Computed values

Formula, Symmetry, Method, Remark, Result
CsHf2PTe2, P-3m1, r2SCAN+rVV10, with spin-orbit coupling, energy relative to the most stable decomposition products 43 meV per atom
NaPdIn2Pb2, Cmcm, DFT-r2SCAN, with spin-orbit coupling, energy relative to the most stable decomposition products 71 meV per atom
Hf5In2B8, P-6m2, DFT-r2SCAN, -, energy relative to the most stable decomposition products 30 meV per atom; D(E_F) 0.30 per eV per atom
Na14Cd3Sb4O20, P1, DFT-r2SCAN, -, energy relative to the most stable decomposition products 14 meV per atom; cohesive energy of the solid 3.79 eV per atom